Calculated properties

Calculations on Y6TeS12 (R-3) with r2SCAN yield a volume of 24 Å³ per atom. With HSE06, we obtain for BaIn2TeSe3 (C2) (ε_biax = -3% in the (100) plane) a calculated smallest direct gap of 2.510 eV. Calculations on ZnCuSb2 (Amm2) with r2SCAN+SOC yield a volume of 22 Å³ per atom. Calculations on LaCuSb (P63/mmc) with PET-OMat-S (machine-learned potential) yield an elastic constant C44 of 51.66 GPa, a Poisson's ratio (Hill average) of 0.253, a longitudinal speed of sound in a polycrystal of 4.229 km/s, a transverse speed of sound in a polycrystal of 2.432 km/s and an elastic Debye temperature of 275.8 K. Calculations on RhNi2AgAl4 (P4/mmm) with r2SCAN yield a density of 6.845 g/cm³, a mean distance to the nearest neighbour of 2.560 Å, a lattice constant a of 4.179 Å, a lattice constant c of 6.057 Å and a mean distance from the Rh site to its 8 nearest neighbours of 2.539 Å. Calculations on YZrCu2Sn2 (P-6m2) with PET-MAD-S 1.6 (machine-learned potential) (remark: without LO-TO splitting) yield a highest zone-center phonon of 217 cm⁻¹. With PBEsol, we obtain for MgZn2SeTe2 (P3m1) (+1.2% uniaxial strain along [0001]) (remark: without LO-TO splitting) a highest zone-center phonon of 305 cm⁻¹. With N12, we obtain for In4GaAs3Sb2 (R3m) (at 3 GPa) a volume of 28 Å³ per atom.